Calculated properties

Formula	Space group	Case	Method	Computed smallest direct gap [eV]
InAl4P5	R3m	-	HSE06	2.846
In2GaAs3	Imm2	on the lattice of In2GaP3	LDA	0.262